Computed values

Formula & Space group & Functional & Result \\
\hline
Y$_{2}$RuGa$_{4}$Ge$_{2}$ & I4/mmm & r2SCAN & yttrium 4d density of states at the Fermi energy per eV per yttrium atom 0.49; ruthenium 4d density of states at the Fermi energy per eV per ruthenium atom 0.46; gallium 4s density of states at the Fermi energy per eV per gallium atom 0.044; gallium 4p density of states at the Fermi energy per eV per gallium atom 0.26; germanium 4s density of states at the Fermi energy per eV per germanium atom 0.012; germanium 4p density of states at the Fermi energy per eV per germanium atom 0.30 \\
Hf$_{2}$TiN$_{3}$ & I4/mmm & r2SCAN & hafnium 5d density of states at the Fermi energy per eV per hafnium atom 0.31; titanium 3d density of states at the Fermi energy per eV per titanium atom 1.10; nitrogen 2p density of states at the Fermi energy per eV per nitrogen atom 0.089 \\